Simulation summary

cubic trimolybdenum silicide (Mo$_3$Si) (space group Pm-3n), Si_Mo–V_Mo defect complex by r2SCAN + transition-state theory with r2SCAN vibrations (remark: this method missed its lab check on diffusion in compounds) → lg D of the migrating defect, D in cm² s⁻¹, 300 °C -17.6
amorphous phase of In-Ga-Zn-O with 2:1:1 cation stoichiometry, Ga atom (neighbours O at 1.81, 1.86, 1.87 and 1.89 Å; nearest metal Ga at 2.98 Å), defect-free, quenched sample 4 by LAK ΔSCF on r2SCAN geometries (remark: not checked against measurements; a learned potential made the glass) → Ga 2p binding energy relative to the average for gallium in the defect-free film -0.09 eV
outward diffusion of B at the ferromagnetic Co(0001) surface, 2.1 B atoms/nm², from its most stable site up to 2.15 Å deep to that on the surface by BEEF-vdW + harmonic transition-state theory on rescaled rev-vdW-DF2 geometries and vibrations (remark: not checked against measurements) → log₁₀(k/s⁻¹) at 200 °C -3.6, log₁₀(k/s⁻¹) at 300 °C -0.7, log₁₀(k/s⁻¹) at 400 °C 1.3
cyclo[C(CH$_2$CH$_3$)CH$_2$CH$_2$CH$_2$CH$_2$]_ads → cyclo[C(CH$_2$CH$_3$)CH$_2$CH$_2$CH$_2$CH]_ads + H_ads at the iridium (211) surface by harmonic transition-state theory on rev-vdW-DF2 (remark: this method missed its lab check on barriers) → log10 of the forward rate constant in s⁻¹ at 200 °C 13.0, log10 of the forward rate constant in s⁻¹ at 300 °C 13.1, log10 of the forward rate constant in s⁻¹ at 400 °C 13.1, common logarithm of the rate constant of the back reaction in s⁻¹ per site, at 300 °C and unit coverages 3.2